{"formula": "(111)-oriented germanium passivated with one hydrogen atom on each topmost atom", "case": "ordered monolayer of the alkene C12H7F17 (Ge-H* + R-CH=CH2 → Ge-CH2CH2R*, R = 1H,1H,2H,2H-perfluorodecyl), 2.41 molecules per nm², 1 per cell", "xc": "BEEF-vdW on rev-vdW-DF2 geometries", "remark": "not checked against measurements", "energy change per molecule on reaction of the gas with the uncoated surface (negative if energy is released) [eV]": -1.82}
{"formula": "Si(001) 2x1 (rest of the surface covered with H)", "case": "reaction GeH3SiH3(g) → GeH3* + SiH3* (dissociative adsorption) at the two atoms of one dimer (bare Si and bare Si), 2.36 nm² cell", "xc": "transition-state theory on r2SCAN+rVV10", "remark": "this method missed its lab check on barriers; a lower path may exist", "log10 reaction rate (s⁻¹ per free site, from the gas, 1 Torr, 400 °C)": -0.9, "log10 reaction rate (s⁻¹ per free site, from the gas, 1 Torr, 600 °C)": -0.2, "log10 reaction rate (s⁻¹ per free site, from the gas, 1 Torr, 800 °C)": 0.2, "log10 reaction rate (s⁻¹ per free site, from the gas, 1 Torr, 1000 °C)": 0.6, "base-10 logarithm of the forward reaction rate constant (s⁻¹) from the adsorbed complex at 400 °C": 6.4, "base-10 logarithm of the forward reaction rate constant (s⁻¹) from the adsorbed complex at 600 °C": 7.8}
{"formula": "SiH2Cl2 adsorbed on Si-terminated IrSi(011) (axes b < a < c) precovered with 4.4 PF3 per nm²", "case": "1.57 nm² cell", "xc": "optB88-vdW//rev-vdW-DF2", "remark": "the same calculation in rev-vdW-DF2 missed its lab check on clean surfaces; an adsorbed state may be short-lived", "adsorption energy difference from the bare surface (positive if weaker) [eV]": 0.02}
{"formula": "θ-alumina", "case": "hydrogen–magnesium defect pair (H_i–Mg_Al), charge +1, spin 1/2, on the Al site with 6 O at a mean 1.93 Å, about C1 symmetry, nucleus: O with 3 Al at 1.76 to 1.90 Å, 2.94 Å from the atom with the most spin", "xc": "r2SCAN on HSE06 geometries", "remark": "HSE06, which gave the structure, may spread the hole too far", "¹⁷O quadrupolar coupling constant C_Q [MHz]": 1.83, "Voronoi spin population of the atom [electrons]": 0.062}
{"formula": "pristine Ti(0001)", "case": "surface Ti atom (bonded to 9 Ti, and to 2 Cl and W of the adsorbate; 0.3 Å above the adsorbate-free surface's top heavy atom; one of 2 alike) beside the adsorbed product of the step WCl5 → WCl4* + Cl*, coverage 0.84 per nm²", "xc": "PBEsol ΔSCF on r2SCAN+rVV10 geometries", "remark": "its lab check passed, but had no case like this; the product may have lower forms", "Ti 2p3/2 core-level binding energy relative to E_F (calibrated against one experimental peak) [eV]": 453.86, "binding energy offset of the titanium 2p3/2 photoemission peak from the substrate's own peak [eV]": 0.12}
{"formula": "titanium carbide (TiC)", "sg": "Fm-3m", "case": "iridium diffusion via vacancies, on Ti's site, paired with a vacancy of Ti, rich limits set by the pure elements or spontaneous vacancies, ignoring other compounds", "xc": "PBEsol on r2SCAN geometries", "remark": "the same calculation in r2SCAN missed its lab check; diffusion in real samples may be far faster", "Ti-rich activation energy for diffusion via equilibrium vacancies [eV]": 10.83, "C-rich activation energy for diffusion via equilibrium vacancies [eV]": 10.16}
{"formula": "the gas-phase protolysis MoH2(EtCp)2 + HCl → MoH2(EtCp)Cl + EtCpH", "case": "EtCpH: 1-ethylcyclopentadiene", "xc": "PW6B95-D3(BJ)//ωB97X-D3(BJ)", "remark": "the same calculation in ωB97M-V missed its lab check on transition metals' reaction enthalpies", "ΔH_rxn at 298 K [kJ mol⁻¹]": 129.8}
{"formula": "A-lanthanum oxide", "case": "vacancy–nitrogen defect pair (VO–NO), charge 0, spin 1/2, on the O site with 6 La at a mean 2.73 Å and the O site with 4 La at a mean 2.39 Å, about Cs symmetry", "xc": "PBEsol on HSE06 geometries", "integrated spin density summed over all La sites [electrons]": 0.76, "integrated spin density summed over all N sites [electrons]": 0.02, "integrated spin density summed over all O sites [electrons]": 0.22}
{"formula": "reaction Rh(acac)(cod)* → Rh(CH3C(O)CHC(CH2)O)(cod)* + H* on Rh(211) precovered with 7.9 NH per nm²", "case": "1.78 nm² cell, acac: acetylacetonate, cod: 1,5-cyclooctadiene", "xc": "harmonic transition-state theory on r2SCAN+rVV10//rev-vdW-DF2", "remark": "the same calculation in rev-vdW-DF2 missed its lab check on clean surfaces' barriers; the slab's lower magnetic state isn't used; may be too fast, as any rise to the separated fragments isn't counted", "log10 of the forward rate constant in s⁻¹ at 200 °C": 1.3, "log10 of the forward rate constant in s⁻¹ at 300 °C": 3.1, "log10 of the forward rate constant in s⁻¹ at 400 °C": 4.4}
{"formula": "Si diffusion along the Σ19 (331)[1-10] symmetric tilt grain boundary in fcc Al", "xc": "RPBE", "remark": "the same calculation in r2SCAN missed its lab check", "vacancy-mediated migration barrier of substitutional Si on Al sites along [1-10], as an Si–vacancy pair [eV]": 0.49, "vacancy-mediated migration barrier of substitutional Si on Al sites along [11-6], as an Si–vacancy pair [eV]": 0.85, "Si interstitial(cy) migration barrier along [1-10] [eV]": 0.22, "Si interstitial(cy) migration barrier along [11-6] [eV]": 0.88}
{"formula": "pristine Ta(110)", "case": "ordered monolayer of the alcohol C18H38O (R-OH → RO* + ½ H2, R = octadecyl), 4.35 molecules per nm², 1 per cell", "xc": "optB88-vdW on rev-vdW-DF2 geometries", "remark": "not checked against measurements; noisy by about 0.05 eV", "substrate work function before coating [eV]": 4.99}
{"formula": "an extra Rb atom in porous organosilicate glass (SiCOH) with two methyl groups to three Si", "case": "charge 0, mean over cells' lowest sites", "xc": "r2SCAN meta-GGA", "remark": "not checked against measurements; the glass is a bond-switching model; charge or spin leaves the guest in some cells", "E_sol (ref. bulk Rb) [eV]": 0.35, "formation energy with μ_Rb set to the energy of an isolated Rb atom [eV]": -0.39}
{"formula": "SF6/hydroxylated bixbyite Y2O3(111), bridging OH density 3.1 nm⁻²", "case": "coverage 0.52 per nm², intact", "xc": "HSE06-D3//r2SCAN+rVV10", "remark": "not checked against measurements; at best metastable, as a reacted form is lower in r2SCAN+rVV10", "adsorption energy (negative if bound) [eV]": -0.42}
{"formula": "CNTi2", "sg": "I4_1/amd", "case": "vacancy-mediated gold diffusion on the titanium sublattice, an ordered alloy", "xc": "r2SCAN meta-GGA", "QTAIM (Bader) net atomic charge of Au at the saddle point [e]": -0.49, "μ(Au) at the transition state [μ_B]": 0, "transition-state relaxation volume [Å3]": 9.9, "d_min(Au-C) at the TS [angstrom]": 2.13, "d_min(Au-N) at the TS [angstrom]": 2.52, "d_min(Au-Ti) at the TS [angstrom]": 2.59}
{"formula": "a-In–Ga–Zn–O with cation ratio In:Ga:Zn = 1:1:4", "case": "O atom (bonded to 1 In and 3 Zn; 3.03 Å from the defect) at an O vacancy with one H 3.6 Å away (charge -1; as H on metal; the missing O was bonded to 2 In and 2 Zn; the metals nearest to the vacant site are In at 1.8 Å, In at 2.1 Å, Zn at 2.3 Å, Zn at 2.4 Å and In at 3.5 Å)", "xc": "LAK on r2SCAN geometries", "remark": "such values missed their lab check; a learned potential made the glass; it may ionize in a larger cell; metals trap two of the electrons, and in HSE06 such forms are almost never as stable as charge +1; the sign means little, as η is near 1", "¹⁷O QCC (C_Q) [MHz]": -1.79}
{"formula": "alpha-cristobalite SiO2 (101) surface carrying 4.9 × 10¹⁴ single silanols/cm²", "case": "band of the O-H stretch of hydrogen-bonded OH bonded to Mo (one mode per cell) at the reacting site after the step O-MoOCl3* + H2O → O-MoOCl2(OH)* + HCl (earlier: MoOCl4 binds at O-H and loses Cl as HCl), 1.6 nm² cell", "xc": "rev-vdW-DF2", "remark": "such values missed their lab check in r2SCAN+rVV10; the product may have lower forms", "ν̃_harm [1/cm]": 3002}